Simulation summary

[PBEsol + dilute-defect thermodynamics] Al2Ti (space group Cmmm), Ti on Al's site, site of multiplicity 4 and symmetry m2m, with the a axis shorter than b (remark: not checked against measurements): Arrhenius formation energy at 300 °C at exact stoichiometry = 1.32 eV, apparent defect formation energy at 300 °C, 0.2 at.% excess Al = 2.44 eV, apparent defect formation energy at 300 °C, 0.2 at.% excess Ti = 0.20 eV
[DFT (r2SCAN)] Cu (copper) (space group No. 225), Mg_Cu-C_i pair, 2.12 Å pair in a 108-site cell, 4 host atoms common to both first shells, C–Cu coordination number 5: minimum C-Cu distance = 1.85 Å
[PBEsol on HSE06 geometries] anatase (titania), Cu(Ti) defect, charge +1, spin 2, about Cs symmetry, nucleus: Cu with 6 O at 1.94 to 2.04 Å, part of the defect and with the most spin (remark: transition-metal guests' couplings missed their lab check; a lower, rearranged state exists; the orbital term is left out, and may be large): ⁶³Cu anisotropic hyperfine constant b (A∥ = a + 2b) = -4.49 MHz
[r2SCAN+rVV10] slab model of the orthorhombic Pca21 ZrO2 (100) surface (free-standing, 6 cation layers), polar axis c, 1×2 cell, bare, doped with 1 Ge for Zr per 51 Å² cell, dopants in the outermost cation layer (remark: this method missed its lab check; includes the doped film's leaving its phase with the dopants in the middle): segregation energy from the film's middle (negative if favorable) = -0.175 eV per Ge
[r2SCAN with semicore states] amorphous In-Ga mixed oxide with a molar In-to-Ga ratio of 2:1, O atom (bonded to 1 In and 2 Ga at 1.93 to 2.05 Å), quenched, defect-free, sample ID 2 (remark: such values missed their lab check; a learned potential made the glass): ¹⁷O QCC (C_Q) = 5.77 MHz
[rev-vdW-DF2] SiClOH on CsCl-type RuSi(110) terminated by both Ru and Si (remark: this method missed its lab check): formation energy relative to H2O(g), SiH4(g), HCl(g) and H2(g) = -2.75 eV
[ωB97M-V//r2SCAN+rVV10] bare β-Ga2O3(010), reaction Ga(tfac)2* + Htfac(g) → Ga(tfac)3* + H* (on O) (tfac = trifluoroacetylacetonate) at a top Ga atom (originally bonded to 3 O), 1.37 nm² cell (remark: not checked against measurements; a state may be metastable; crowded by its periodic images; the surface is metastable, as it has a lower form): ΔE of ligand uptake = -2.47 eV
[ωB97M-V//ωB97X-D3(BJ)] gaseous AlMe3(thf), name: trimethyl(tetrahydrofuran)aluminium: cation energy change on optimisation from the neutral molecule's geometry = -1.06 eV
[r2SCAN+rVV10//rev-vdW-DF2] the reaction MoI2* + H* → MoI* + HI* on Mo(321) (remark: the same calculation in rev-vdW-DF2 missed its lab check; no saddle, and the path may rise further; the top lies below the separated reactants or products): activation energy along the proposed path, from separately adsorbed reactants = 2.21 eV
[ωB97M-V/SMD//B3LYP-D4] the intermediate in the aqueous oxidation of the Si-Si bond of SiH2(OH)-SiH2F (a cluster model of silicon) by H2O2, 3 further explicit waters, etchant at 1 mol/L, multistep oxidation; at this point: with the bond whole: Wiberg bond index of the Si–Si bond to the leaving group = 0.92, IAO partial charge of the central Si = 0.76 e, partial charge on the leaving silicon from intrinsic atomic orbital analysis = 0.88 e
[DFT (PBEsol)] Si on Hf's site in a stack of monoclinic HfO2(010) between TiN(001) electrodes with 3.7 more O per nm², in the m-HfO2 dielectric, 3.6 Å from the terminating plane of the electrode at interface 1, first shell of 6 O, density per area 9.4×10¹³ cm⁻² (remark: one site in one model; includes a wider rearrangement of the stack; only its sign was checked against measurements): electron barrier shift (positive for an increase in effective work function) = -0.10 eV
[HSE06 ΔSCF on r2SCAN+rVV10 geometries] SiO2(101) (α-cristobalite, single SiOH: 4.9 nm⁻²), O atom (bonded to W) of intact adsorbed WOF4, adsorbate coverage of 0.61 per nm² (remark: its lab check passed, but had no case like this): E_B(O 1s) (adsorbate-free surface E_vac = 0, calibrated to one experimental line) = 538.39 eV, O 1s chemical shift referenced to the substrate's own O 1s line = 0.44 eV
[r2SCAN+rVV10] bare C54-TiSi2(001), F atom (bonded to Ti of the surface) of reacted WF6 (split into F4W (on Si and Ti), F (on Si and Ti) and F (on Ti)), coverage 0.64 per nm² (remark: the thin slab distorts; the surface is metastable, as it has a lower form; other products may be lower): F–Ti bond length to the surface = 1.79 Å, height z (z = 0 at the top heavy atom of the adsorbate-free surface) = 1.9 Å
[LAK on r2SCAN geometries] amorphous In-Ga mixed oxide with a molar In-to-Ga ratio of 1:2, O atom (bonded to 2 In and 1 Ga; 1.96 Å from the defect) at an O vacancy (charge +2; the missing O was bonded to 1 In and 2 Ga; nearest metals Ga at 1.8 Å, Ga at 2.2 Å, In at 2.7 Å, Ga at 3.5 Å and Ga at 3.5 Å) (remark: such values missed their lab check; a learned potential made the glass; includes a lasting rearrangement of the glass): ¹⁷O QCC (C_Q) = 5.16 MHz
[DFT (r2SCAN)] interstitial O in amorphous InGaZnO4 (cooled at 270 K/ps), at a site where it rests at charge 0 as a peroxide ion, with O bonded to Zn at 1.94 Å, Zn at 1.98 Å, and O bonded to Zn at 1.93 Å, In at 2.15 Å (remark: a learned potential made the glass; not checked against measurements, and a related check on crystals missed; one site in one model): ε(0/2-) − E_v = 0.65 eV
[transition-state theory on optB88-vdW//r2SCAN+rVV10] amorphous Al2O3 with 7.2 OH per nm², reaction O-H* + Ru(EtCp)2 → O-Ru(EtCp)* + EtCpH (Ru(EtCp)2 = bis(ethylcyclopentadienyl)ruthenium) at a full inhibitor layer of aniline (bound by aniline + OH* → C6H6N* + H2O; 4.5 per nm²), 1.11 nm² cell, gas at 10 Pa (remark: not checked against measurements; from a constrained structure, not a true saddle; one patch of a glass that a learned potential made; the final products' energy is unknown; the slab has a lower form; with estimated vibrations): log10 of the site-normalised net rate (s⁻¹) at 150 °C, parallel reactions not considered = -101.9, log10 of the site-normalised net rate (s⁻¹) at 250 °C, parallel reactions not considered = -82.9, log10 of the site-normalised net rate (s⁻¹) at 350 °C, parallel reactions not considered = -70.0